crystal, symmetry, method, DOS at EF [per eV per atom]
LiSe5Y4, I4/m, r2SCAN, 0.32
Ca2NiIr3As4, P-4m2, r2SCAN, 0.43
Ga9Ru2Y3, Immm, r2SCAN, 0.31
AlI6O18Rb2, R-3, r2SCAN, 0.30
TiPd4Al3, R-3m, r2SCAN, 0.50
Ge4Mn4Zr3, Immm, r2SCAN, 0.46
Ca2MnAlO6, P21/c, r²SCAN+U, 0.30
VCrPt2, Cmmm, r2SCAN, 0.89
RhSr3Zn, Pmmn, r2SCAN, 0.60
AlB8Hf3, P6/mmm, r2SCAN, 0.13
B2La3Pt7, R-3m, r2SCAN, 0.37
BaCaPt2Sn4, Amm2, r2SCAN, 0.34
Cu3LaO12Rh4, Im-3, r²SCAN+U, 0.15
Au4InSb, P2/c, r2SCAN, 0.34
La2N3Zn2, C2/m, r2SCAN, 0.15
Cs4F12Hg3K, Im-3m, r2SCAN, 0.30